Calculated properties

zincblende GaAs, substitutional P on the Ga site, charge +1, spin 1/2, about C3v symmetry, nucleus: As with 4 Ga at 2.45 to 2.46 Å, 3.99 Å from the atom with the most spin, mean of 6 alike; DD-PBE0 on HSE06 geometries (remark: the isotropic part lacks core polarization); isotropic ⁷⁵As hyperfine coupling a: 45.7 MHz; axial ⁷⁵As hyperfine coupling b (A∥ = a + 2b): 3.23 MHz
α-quartz SiO2, substitutional As on the Si site, charge 0, spin 1/2, about C2 symmetry, nucleus: As with 4 O at 1.74 to 1.82 Å, part of the defect and with the most spin; r²SCAN on HSE06 geometries (remark: this charge is never the stable one; the isotropic part lacks core polarization; in a test radical the isotropic part was over 25% off the all-electron value); isotropic ⁷⁵As hyperfine coupling a: 3951 MHz; axial ⁷⁵As hyperfine coupling b (A∥ = a + 2b): 81.7 MHz